Computed values

formula & symmetry & system & functional & remark & result \\
\hline
tungstenite (WS$_2$) & P6$_3$/mmc & C interstitial & r2SCAN+rVV10 & the spin is unsure; a lower state may be missing & unpaired-spin count for q = -1 1; unpaired-spin count for q = -2 0.0; on-site magnetic moment of C in the -1 charge state, integrated over the PAW sphere 0.02 μB \\
MgAl2O4 spinel & Fd-3m & interstitial N & r2SCAN & the spin is unsure; a lower state may be missing & unpaired-spin count for q = +3 0.0; unpaired-spin count for q = +1 2; unpaired-spin count for q = 0 1; unpaired-spin count for q = -1 0.0; unpaired-spin count for q = -3 0.0; on-site magnetic moment of N in the +1 charge state, integrated over the PAW sphere 0.82 μB \\
alpha-quartz SiO2 & P3221 & Cd on Si's site & r2SCAN & the spin is unsure & unpaired-spin count for q = -1 1; unpaired-spin count for q = -2 0.0 \\
CuAu-ordered GaAlAs2 & P-4m2 & interstitial Ta, an ordered alloy & r2SCAN & the spin is unsure; a lower state may be missing & unpaired-spin count for q = +2 3; unpaired-spin count for q = +1 2; unpaired-spin count for q = 0 1; unpaired-spin count for q = -1 0.0; on-site magnetic moment of Ta in the +2 charge state, integrated over the PAW sphere 1.47 μB; on-site magnetic moment of Ta in the +1 charge state, integrated over the PAW sphere 1.00 μB \\